| crystal | space group | system | method | result |
|---|---|---|---|---|
| delafossite copper scandium oxide | #166 | O 1s XPS peak, reference: IrO2, in space group 136 | r²SCAN | core-electron binding energy (CEBE) measured from the VB top 529.66 eV; core-level binding energy shift -0.34 eV; initial-state contribution to the core-level shift -1.73 eV; screening contribution to the core-level shift 1.40 eV |
| Mg5ZnO6 | C2/m | Zn 2p3/2 core level | HSE06 | core-electron binding energy (CEBE) measured from the VB top 1016.50 eV |